{"formula": "SnSSe", "sg": "P2/m, no. 10", "case": "+3% [001] uniaxial strain, lateral dimensions fixed", "xc": "MACE-MPA-0+D3(BJ) (machine-learned potential)", "strain energy [meV atom⁻¹]": 7.219, "stress along the uniaxial loading direction (positive for tension) [GPa]": 3.098}
{"formula": "thorium titanate", "sg": "C2/c, no. 15", "case": "+1% [010] uniaxial strain, lateral dimensions fixed", "xc": "DFT-PBEsol", "strain energy [meV atom⁻¹]": 1.008, "stress along the uniaxial loading direction (positive for tension) [GPa]": 2.653}
{"formula": "In3AsSb2", "sg": "I4/mmm, no. 139", "case": "biaxial ε_∥ = -4.5%, (001) plane", "xc": "DFT-PBE", "strain energy [meV atom⁻¹]": 44.77, "mean biaxial stress (tension positive) [GPa]": -4.076}
{"formula": "Sn9Si3O16", "sg": "C222", "case": "+3% biaxial strain in the (001) plane, other dimensions held", "xc": "DFT-r2SCAN", "strain energy [meV atom⁻¹]": 15.15, "mean biaxial stress (tension positive) [GPa]": 4.941}
{"formula": "InGaN2", "sg": "Cm, no. 8", "case": "biaxial ε_∥ = -1.2%, (010) plane", "xc": "PET-OMAD-S (machine-learned potential)", "strain energy [meV atom⁻¹]": 3.471, "mean biaxial stress (tension positive) [GPa]": -3.466}
{"formula": "Hg2CdTe3", "sg": "C2", "case": "+2.4% biaxial strain in the (001) plane", "xc": "DFT-PBE", "strain energy [meV atom⁻¹]": 2.634, "mean biaxial stress (tension positive) [GPa]": 0.553}
{"formula": "SiGe", "sg": "Pmna, no. 53", "case": "biaxial ε_∥ = -2%, (001) plane", "xc": "PET-MAD-S 1.6 (machine-learned potential)", "strain energy [meV atom⁻¹]": 7.195, "mean biaxial stress (tension positive) [GPa]": -2.791}
{"formula": "W2Mo2SeS7", "sg": "Cm, no. 8", "case": "+3% equibiaxial strain in (100), other strain components zero", "xc": "GFN1-xTB (tight binding)", "strain energy [meV atom⁻¹]": 19.73, "mean biaxial stress (tension positive) [GPa]": 5.688}
{"formula": "matlockite-type SrFBr", "case": "-1% uniaxial deformation along [110]", "xc": "DFT-PBE", "strain energy [meV atom⁻¹]": 0.352, "stress along the uniaxial loading direction (positive for tension) [GPa]": -0.487}
{"formula": "Fe4PtNi3", "sg": "C2/m, no. 12", "case": "+2% equibiaxial strain in (001), other strain components zero", "xc": "EAM (force field)", "strain energy [meV atom⁻¹]": 10.01, "mean biaxial stress (tension positive) [GPa]": 6.524}
{"formula": "Hf2Ti3N5", "sg": "C2/m, no. 12", "case": "+2% equibiaxial strain in (001), other strain components zero", "xc": "PET-MAD-S 1.6 (machine-learned potential)", "strain energy [meV atom⁻¹]": 14.45, "mean biaxial stress (tension positive) [GPa]": 10.59}
{"formula": "Sc2Ti2O7", "sg": "C2/m, no. 12", "case": "+1.5% equibiaxial strain in (010), other strain components zero", "xc": "DFT-PBEsol", "strain energy [meV atom⁻¹]": 5.862, "mean biaxial stress (tension positive) [GPa]": 5.048}
{"formula": "CdZnS2", "sg": "Ima2, no. 46", "case": "-4.5% equibiaxial strain in (100), other strain components zero", "xc": "Stillinger-Weber (force field)", "strain energy [meV atom⁻¹]": 56.39, "mean biaxial stress (tension positive) [GPa]": -10.11}
{"formula": "Ag2ClBr", "sg": "R-3m", "case": "-1.5% biaxial strain in the (0001) plane", "xc": "GFN1-xTB (tight binding)", "strain energy [meV atom⁻¹]": 0.725, "mean biaxial stress (tension positive) [GPa]": -0.324}
{"formula": "Pb2HfZrO6", "sg": "I4mm, no. 107", "case": "biaxial ε_∥ = -1%, (110) plane", "xc": "DFT-PBEsol", "strain energy [meV atom⁻¹]": 2.891, "mean biaxial stress (tension positive) [GPa]": -3.080}
{"formula": "HfTi3O8", "sg": "Cmmm, no. 65", "case": "biaxial ε_∥ = -1%, (001) plane", "xc": "DFT (LDA)", "strain energy [meV atom⁻¹]": 2.748, "mean biaxial stress (tension positive) [GPa]": -4.246}
{"formula": "Cu2GaAlO4", "sg": "P-3m1, no. 164", "case": "biaxial ε_∥ = +3.6%, (10-10) plane", "xc": "MACE-MPA-0 (machine-learned potential)", "strain energy [meV atom⁻¹]": 28.70, "mean biaxial stress (tension positive) [GPa]": 11.01}
{"formula": "HfZrTaNb2N5", "sg": "Imm2", "case": "+2.4% shear strain between [001] and [100]", "xc": "PET-OMat-S (machine-learned potential)", "strain energy [meV atom⁻¹]": 3.966, "tangential stress [GPa]": 4.631}
{"formula": "10H-zinc sulfide", "case": "+3% equibiaxial strain in (10-10), other strain components zero", "xc": "DFT-PBE", "strain energy [meV atom⁻¹]": 17.27, "mean biaxial stress (tension positive) [GPa]": 4.287}
{"formula": "Cd6Hg2MgZnTe10", "sg": "Pm, no. 6", "case": "biaxial ε_∥ = +1%, (001) plane", "xc": "PET-MAD-S 1.6 (machine-learned potential)", "strain energy [meV atom⁻¹]": 1.423, "mean biaxial stress (tension positive) [GPa]": 0.654}
{"formula": "Cd4HgTe5", "sg": "R3m, no. 160", "case": "biaxial ε_∥ = +1.6%, (0001) plane", "xc": "revPBE", "strain energy [meV atom⁻¹]": 3.275, "mean biaxial stress (tension positive) [GPa]": 0.870}
{"formula": "Nb5Al2C3", "sg": "R-3m", "case": "+2.25% biaxial strain in the (0001) plane, other dimensions held", "xc": "PET-OMAD-S (machine-learned potential)", "strain energy [meV atom⁻¹]": 15.68, "mean biaxial stress (tension positive) [GPa]": 7.792}
{"formula": "InAl2N3", "sg": "P63mc, no. 186", "case": "strained +3.38% in shear between [1-100] and [0001]", "xc": "DFT-PBE", "strain energy [meV atom⁻¹]": 3.169, "tangential stress [GPa]": 2.413}
{"formula": "Zr2Ni", "sg": "I4/mcm, no. 140", "case": "biaxial ε_∥ = +1.2%, (001) plane", "xc": "EAM (force field)", "strain energy [meV atom⁻¹]": 2.342, "mean biaxial stress (tension positive) [GPa]": 1.720}
{"formula": "SnSi11", "sg": "C222, no. 21", "case": "+1.5% equibiaxial strain in (001), other strain components zero", "xc": "DFT-r2SCAN", "remark": "doubtful", "strain energy [meV atom⁻¹]": 5.558}
{"formula": "tungsten trioxide", "sg": "Cmcm, no. 63", "case": "-3% uniaxial deformation along [100]", "xc": "DFT-PBE", "strain energy [meV atom⁻¹]": 6.075, "stress along the uniaxial loading direction (positive for tension) [GPa]": -4.550}
{"formula": "zinc-blende boron nitride", "case": "biaxial ε_∥ = -1%, (001) plane", "xc": "MACE-MPA-0 (machine-learned potential)", "strain energy [meV atom⁻¹]": 2.809, "mean biaxial stress (tension positive) [GPa]": -7.460}
{"formula": "TaNbRu5Pt", "sg": "Pmm2, no. 25", "case": "biaxial ε_∥ = -3%, (001) plane", "xc": "MACE-MPA-0 (machine-learned potential)", "strain energy [meV atom⁻¹]": 37.07, "mean biaxial stress (tension positive) [GPa]": -13.75}
{"formula": "titanium dioxide-II", "sg": "Pbcn, no. 60", "case": "+0.5% uniaxial deformation along [001]", "xc": "vdW-DF-C09", "strain energy [meV atom⁻¹]": 0.219, "stress along the uniaxial loading direction (positive for tension) [GPa]": 1.338}
{"formula": "fluorite-type PtAl2", "sg": "Fm-3m", "case": "+2% biaxial strain in the (001) plane", "xc": "PET-OMAD-S (machine-learned potential)", "strain energy [meV atom⁻¹]": 6.901, "mean biaxial stress (tension positive) [GPa]": 3.117}
{"formula": "W5Mo2", "sg": "I4/mmm, no. 139", "case": "+2.4% equibiaxial strain in (001), other strain components zero", "xc": "EAM (force field)", "strain energy [meV atom⁻¹]": 37.87, "mean biaxial stress (tension positive) [GPa]": 15.14}
{"formula": "Ga5AlP6", "sg": "Cm, no. 8", "case": "strained +2.25% in shear between [001] and [010]", "xc": "PET-OMAD-S (machine-learned potential)", "strain energy [meV atom⁻¹]": 1.599, "tangential stress [GPa]": 1.108}